Simulation summary

rhombohedral Ca6WMoO12 (R-3, rhombohedral); DD-r²SCANH with spin-orbit coupling; theoretical band gap: 5.3 eV
cubic rubidium chloride (RbCl) (Pm-3m, cubic); evGW0; theoretical band gap: 8.7 eV [experimental value: RbCl (rocksalt, Fm-3m): band gap 8.2 eV (80 K, direct, Γ15(3/2)-Γ1 interband threshold, optical absorption)]
tetragonal CsAuC2 (P4/mmm, tetragonal); hybrid DFT (HSE06); theoretical band gap: 2.9 eV
monoclinic CuAuCl4 (P2/c, monoclinic); hybrid DFT (HSE06); theoretical band gap: 0.8 eV
cubic HoIn3 (Pm-3m, cubic); DFT (r2SCAN) (remark: 4f levels left out); theoretical band gap: 0.0 eV
Y3CHSe2 (R3m); DD-r²SCANH with spin-orbit coupling; theoretical band gap: 1.4 eV
HeCoF3 (P4/mbm); hybrid DFT (HSE06); theoretical band gap: 4.2 eV
tetragonal calcium fluoride (CaF2) (I4/mmm, tetragonal); DFT (PBE); theoretical band gap: 5.0 eV [experimental value: CaF2 (Fm-3m): band gap 12.1 eV]
trigonal Ti5Ru7Sn3 (P3m1, trigonal); DFT (r2SCAN); theoretical band gap: 0.0 eV
trigonal LiMg4GaO6 (P3_112, trigonal); hybrid DFT (HSE06); theoretical band gap: 6.1 eV
triclinic CsCO2N4 (P-1, triclinic); hybrid DFT (HSE06); theoretical band gap: 2.7 eV
rhombohedral HgReCl6 (R-3, rhombohedral); r²SCAN+rVV10; theoretical band gap: 0.9 eV
tetragonal CdGa2SiN4 (I-4, tetragonal); HSEsol; theoretical band gap: 2.8 eV
trigonal Cs3AuSn2O3 (P-3m1, trigonal); DD-r²SCANH with spin-orbit coupling; theoretical band gap: 2.3 eV
MgBe2Al2N4 (P-3m1); DFT (PBEsol); theoretical band gap: 2.7 eV
tetragonal Ba2CuWO6 (I4/mmm, tetragonal); DFT (r2SCAN); theoretical band gap: 1.4 eV
tetragonal Rb2CuF5 (P4/mmm, tetragonal); hybrid DFT (HSE06); theoretical band gap: 3.6 eV
Ra2HgWO6 (Fm-3m); DD-r²SCANH with spin-orbit coupling; theoretical band gap: 4.1 eV
cubic Lu4Pt7Ga6 (Im-3m, cubic); DFT (r2SCAN); theoretical band gap: 0.0 eV
tetragonal BeFe2Se4 (I-4, tetragonal); r²SCAN+rVV10; theoretical band gap: 0.7 eV
monoclinic diborane(6) (B2H6) (P2_1/c, monoclinic); hybrid DFT (HSE06); theoretical band gap: 6.8 eV
CsH7 (P213); hybrid DFT (HSE06); theoretical band gap: 4.3 eV
tetragonal MgSb2O4 (I4/mmm, tetragonal); hybrid DFT (HSE06); theoretical band gap: 2.0 eV
tetragonal SrBi2Se4 (I-42d, tetragonal); hybrid DFT (HSE06); theoretical band gap: 1.9 eV